1. TiNbMo2 (P4/mmm), Pb substituting for Mo, 1 in 16: MACE-MPA-0 (machine-learned potential) ΔE_sub 0.3 eV
2. Hg2MgSe3 (Imm2), (100)-oriented surface, 6.5 Å film: LDA (remark: doubtful: it includes the strain energy of another functional's geometry) surface formation energy 0.4 J/m²
3. CuAu2 (I4/mmm), Ni substituting for Au, 1 in 18: PBEsol (remark: doubtful: the cells may differ in a second way, such as a distortion that only some of them made, so their differences needn't come from the stated change) N(E) within ~0.4 eV of EF 0.303 states/eV per atom
4. Al4AsPSb2 (C2): SevenNet-0 (machine-learned potential) ΔE_mix vs. I-42d Al2AsSb and I-42d Al2PSb 3.038 meV per atom
5. V3GaO8 (P1): PBEsol+DMFT maximum dynamically screened moment of a d shell in the paramagnetic state 1.031 μB, largest equal-time local magnetic moment of any d shell 1.699 μB
6. Mg2SiO4 (P-3m1), H substituting for O (site 1 of 2), 1 in 24: r2SCAN total magnetic moment per cell 1 μB, largest local spin magnetic moment μ_spin 0.155 μB
7. Co4Zn (I4/m), (110) surface, 3.9 Å film: PBEsol N(E) within ~0.2 eV of EF 1.235 states/eV per atom, degree of spin polarisation around EF -75.75 %, largest local spin magnetic moment μ_spin 1.823 μB
8. L10 IrV (P4/mmm), Ag substituting for Ir, 1 in 16: r2SCAN (remark: doubtful: the cell, or its vacuum, may be too small for this result) mean dopant-site bond length (CN = 12) 2.749 Å
9. SnAg2LaGe (I4mm), Ga substituting for Ge, 1 in 5: MS1 (remark: doubtful: it includes the strain energy of another functional's geometry) ΔE_sub -0.1 eV
10. Pt3TaSe8 (P-3m1), neutral Pt-on-Se antisite (site 1 of 4), 36-atom cell, from the pure elements: r2SCAN+D3(BJ)-ATM formation enthalpy 1.7 eV
11. PH4I (P4/nmm), Mo substituting for P, 1 in 8: rVV10 total magnetic moment per cell 1 μB
12. In6GaAlN8 (Pm), neutral N interstitial, 32-atom cell: r2SCAN total magnetic moment per cell 1.031 μB, largest local spin magnetic moment μ_spin 0.345 μB
13. Ti6O (Cmmm): v2-sregTM N(E) within ~0.2 eV of EF 0.754 states/eV per atom
14. Ir3Ti2Ca (P4/mmm), (101)-oriented surface, 8.7 Å film: mBEEF (remark: doubtful: it includes the strain energy of another functional's geometry) surface formation energy 2.2 J/m²
15. Sn2Co (I4/mcm), Ga substituting for Co, 1 in 8: PET-OMat-S (machine-learned potential) ΔE_sub 0.7 eV
16. Ga2In8As3PSb6 (Pm): r2SCAN calculated bandgap 0.0 eV
17. Ni7Pd (R-3m), (11-20)-oriented surface, 3.8 Å film: MEAM (force field) surface formation energy 1.9 J/m²
18. Ba2TiFeO6 (Fm-3m), neutral Fe vacancy, 40-atom cell: r2SCAN mean outward relaxation of the nearest neighbours around the defect 0.182 Å, greatest distance moved by any host atom 0.182 Å
19. CaMo2O6 (C2/m): PBEsol ΔEf -2.2 eV atom⁻¹
20. Y2AuP2O (C2/m): HSE06 calculated bandgap 0.0 eV
21. ordered Hf0.25Zr0.25Ti0.5N (P4/mmm), Ge substituting for Ti, 1 in 8: SCAN+rVV10 N(E) within ~0.4 eV of EF 0.391 states/eV per atom
22. Cu2PtRh (R3m): r2SCAN a-axis lattice constant 2.673 Å, unit cell dimension c 25.73 Å, density ρ 13.30 g/cc, mean nearest-neighbour (NN) spacing 2.623 Å, shortest nearest-neighbor distance 2.603 Å
23. epsilon-FeSi (P213): HSEsol calculated widest band gap in the vicinity of the Fermi level 1.402 eV, calculated HOMO-LUMO energy gap ΔEHL 1.402 eV [measured: band gap = 0.06 eV (ε, B20)]
24. B2 GdAl (Pm-3m), (110) surface, 5.1 Å film: r2SCAN surface formation energy 1.0 J/m²
25. Sn5Ge5Si2 (Pm), Bi substituting for Ge (next to 1 Ge and 3 Sn), 1 in 10: HSE06 N(E) within ~0.4 eV of EF 0.150 states/eV per atom
26. ordered Hg0.25Zn0.75S0.75Se0.25 (P3m1), Al substituting for Zn (site 6 of 6), 1 in 18: r2SCAN calculated HOMO-LUMO energy gap ΔEHL 0.000 eV
27. Ga2Mn2Sc2C (C2/m): MACE-MPA-0 (machine-learned potential) compression modulus 96 GPa
28. Cu3NiCo4 (R-3m), neutral missing Ni atom, 32-atom cell, from the pure elements: PET-OMat-S (machine-learned potential) formation enthalpy 1.4 eV
29. ordered In0.5Al0.5O (R-3m), Ge substituting for Al, 1 in 7: r2SCAN (remark: doubtful: two programs disagree under PBEsol) ΔE_sub 4.4 eV
30. α-PbO2-type SnO2 (Pbcn), (110) surface, 7.3 Å film: r2SCAN surface formation energy 1.4 J/m²
31. orthorhombic CaGeO3 perovskite: r2SCAN ΔEf -2.5 eV atom⁻¹ [measured: CaGeO3 (triclinic, P-1): formation enthalpy = -1285.3 kJ/mol (298 K)]
32. SnCsSe3 (P-1), (100)-oriented surface, 11.8 Å film: PET-OMAD-S (machine-learned potential) surface formation energy 0.2 J/m²